Calculated properties

## LaIrZn, (11-20)-oriented film, thickness ≈ 11 Å, Ru substituted for the outermost Ir
N12 results
work function φ: 2.88 eV